Simulation summary

KNaLa<sub>2</sub>Ti<sub>4</sub>O<sub>12</sub> in Imm2, orthorhombic by DFT (PBE) → KLaTi<sub>2</sub>O<sub>6</sub>–NaLaTi<sub>2</sub>O<sub>6</sub> mixing energy (Amm2 endmembers as reference) 1.082 meV/atom